Calculated properties

a-InGaZnO4 (cooling rate 270 K/ps), Ga atom (bonded to 4 O at 1.82 to 1.90 Å) (the lower in coupling of 2 such), sample 6, generated by quenching, no defect introduced
functional: r²SCAN
remark: such values missed their lab check; a learned potential made the glass
gallium-71 quadrupolar coupling C_Q: -19.2 MHz
quadrupolar asymmetry parameter ηQ: 0.46